At the HISS level, tetragonal HfZrTaCu in No. 139 (remark: doubtful: the cell and its end members may not have kept one structure) shows an energy of mixing from HfZr2Cu and HfTa2Cu in the P4/mmm structure of 16.92 meV/atom.